DFT results

Pt2CuAl (P4/mmm), neutral Al-on-Pt antisite, 32-atom cell by DFT (r2SCAN) => N(E) within ~0.4 eV of E_F 0.246 states/eV per atom
TiMoAlC (P63mc), (11-20) surface, 7.5 Å film by r²SCAN+SOC => work function 3.63 eV
CaSr2(110) surface (I4/mmm, tetragonal), 14.5 Å film by hybrid DFT (HSE06) => work function 2.61 eV
VMo4Ge3 (I4/mcm), (101) surface, 4.3 Å film by PET-MAD-S 1.6 (machine-learned potential) => surface energy σ 1.86 J/m^2
GeSi7 (P1, triclinic), neutral native germanium interstitial (Ge_{i}), 32-atom cell by DFT-PBEsol => calculated max. energy gap near E_F 0.403 eV, calculated E_LUMO − E_HOMO 0.000 eV
PtPdNb2Ge2 (Pmc2_1, orthorhombic) by r²SCAN+SOC => atomic volume 15.9 Å^3/atom
Cu2PtFe (I-4m2, tetragonal) by DFT-PBEsol => calculated VBM–CBM gap 0.00 eV
CoHfP (Pnma, orthorhombic), neutral hafnium on the cobalt site (HfCo), 24-atom cell by DFT (r2SCAN) (remark: doubtful: the moment doesn't fit the electron count, so bands are partly filled on this k-mesh) => total magnetization of the cell 1.425 Bohr magnetons, maximum site-projected spin moment 0.718 Bohr magnetons
LiAl4InS4Se4 (P-42m) by MS2 (remark: doubtful: it includes the strain energy of another functional's geometry) => formation energy -1.05 eV/atom
SbTe (P-3m1, trigonal), substitutional manganese on the antimony site (MnSb) (site 1 of 3), 1 in 18 by DFT (LDA) (remark: doubtful: the moment doesn't fit the electron count, so bands are partly filled on this k-mesh) => total magnetization of the cell 4.222 Bohr magnetons, maximum site-projected spin moment 4.437 Bohr magnetons
Al3NiCoIr (Amm2, orthorhombic) by hybrid DFT (HSE06) => net magnetic moment μ 0.24 Bohr magnetons per atom
In2AsSb (Cm, monoclinic), substitutional hafnium on the indium site (HfIn) (site 6 of 8), 1 in 24 by BEEF-vdW => calculated E_LUMO − E_HOMO 0.000 eV